## Al3PtRu2 (P2/m)
DFT (LDA) results
DOS near EF (about ±0.4 eV): 0.369 states/eV per atom